Simulation summary

a shorted capacitor of tetragonal (P4mm) PbTiO3 (001) between Fe(001) electrodes, 17 cation planes thick, ending in PbO, bcc Fe strained to fit the film, abrupt single-domain model, planes counted from the interface that the polarization points away from
functional: r2SCAN+rVV10
remark: not checked against measurements
mean cation Bader charge q$_{Bader}$ in cation plane 7: 1.43 e
mean cation Bader charge q$_{Bader}$ in cation plane 8: 2.30 e
mean cation Bader charge q$_{Bader}$ in cation plane 9: 1.43 e
mean cation Bader charge q$_{Bader}$ in cation plane 10: 2.30 e
mean cation Bader charge q$_{Bader}$ in cation plane 11: 1.43 e
mean cation Bader charge q$_{Bader}$ in cation plane 12: 2.30 e